Calculated properties

Q: What does SevenNet-0 (machine-learned potential) give for tetragonal Ti2AgAl8 [P4/mmm]?
A: The single-crystal elastic constant C44 is 19.88 GPa, the VRH Poisson's ratio is 0.397, the longitudinal sound speed in the polycrystalline material is 5.331 km/s, the polycrystalline transverse sound velocity is 2.205 km/s and the θ_D^el is 291.1 K.

Q: What does PET-OMat-S (machine-learned potential) give for tetragonal Ru2CoAl3 [P4/mmm]?
A: The single-crystal elastic constant C44 is 120.5 GPa, the VRH Poisson's ratio is 0.272, the longitudinal sound speed in the polycrystalline material is 6.597 km/s, the polycrystalline transverse sound velocity is 3.692 km/s and the θ_D^el is 520.6 K.

Q: What does PET-OMAD-S (machine-learned potential) give for Y2ZnGa3 [P3m1]?
A: The single-crystal elastic constant C44 is 66.49 GPa, the VRH Poisson's ratio is 0.232, the longitudinal sound speed in the polycrystalline material is 4.630 km/s, the polycrystalline transverse sound velocity is 2.735 km/s and the θ_D^el is 335.3 K.

Q: What does PET-OMAD-S (machine-learned potential) give for Na2InGaS4 [I-4]?
A: The single-crystal elastic constant C44 is 16.94 GPa, the VRH Poisson's ratio is 0.371, the longitudinal sound speed in the polycrystalline material is 3.754 km/s, the polycrystalline transverse sound velocity is 1.698 km/s and the θ_D^el is 196.4 K.

Q: What does PET-OMat-S (machine-learned potential) give for Be2Cd3S3Te2 [R3m]?
A: The single-crystal elastic constant C44 is 18.48 GPa, the VRH Poisson's ratio is 0.370, the longitudinal sound speed in the polycrystalline material is 3.827 km/s, the polycrystalline transverse sound velocity is 1.740 km/s and the θ_D^el is 200.1 K.

Task: estimate the PBEsol result for hexagonal Ti6AgGa [P-6m2].
Answer: single-crystal elastic constant C44 42.88 GPa, VRH Poisson's ratio 0.344, longitudinal sound speed in the polycrystalline material 5.565 km/s, polycrystalline transverse sound velocity 2.713 km/s and θ_D^el 359.0 K

Q: What does PET-OMat-S+D3(BJ) (machine-learned potential) give for Ba2HgO3 [R-3m]?
A: The single-crystal elastic constant C44 is 5.86 GPa, the VRH Poisson's ratio is 0.394, the longitudinal sound speed in the polycrystalline material is 3.438 km/s, the polycrystalline transverse sound velocity is 1.437 km/s and the θ_D^el is 169.8 K.

Task: estimate the PBEsol result for rhombohedral Hg5S2Se2Te [R3m].
Answer: single-crystal elastic constant C44 11.83 GPa, VRH Poisson's ratio 0.374, longitudinal sound speed in the polycrystalline material 2.977 km/s, polycrystalline transverse sound velocity 1.336 km/s and θ_D^el 146.9 K